DFT results

Task: estimate the LDA result for a selenium-on-sulfur substitution (SeS) (next to 3 Ba, 2 Ca and 1 Sr) in ordered Ba0.5Sr0.25Ca0.25S (No. 10) (25% Se doping).
Answer: calculated widest gap near the Fermi level 1.891 eV and calculated gap between filled and empty levels 1.891 eV

Q: What does r²SCAN+D3(BJ) give for Te substituting for S (site 3 of 3) in InGa7Se5S3 (P1) (1 in 6)?
A: The calculated widest gap near the Fermi level is 1.464 eV and the calculated gap between filled and empty levels is 1.464 eV.

Q: What does HSE06 give for a magnesium-on-cadmium substitution (MgCd) (site 2 of 2) in Cd2HgSe3 (No. 146) (1 in every 8 substituted)?
A: The calculated widest gap near the Fermi level is 1.055 eV and the calculated gap between filled and empty levels is 1.055 eV.

Q: What does r²SCANh give for ZrGeO4 (I41/a)?
A: The calculated widest gap near the Fermi level is 5.589 eV and the calculated gap between filled and empty levels is 5.589 eV.